Computed values

PBEsol predicts that K3Au3P2 (R-3m) has a density of 6.15 g/cm³.
HSE06 gives Li4BN2(N3) (C2/m) a net moment of 0.00 μB/atom.
LDA predicts that La7Lu (Fm-3m) has a net moment of 0.00 μB/atom.
r²SCAN+rVV10 predicts that Zn(NH3)CN2 (Pna21) has a density of 2.36 g/cm³, an energy above competing phases of 8 meV/atom and a cohesive energy of 4.12 eV/atom.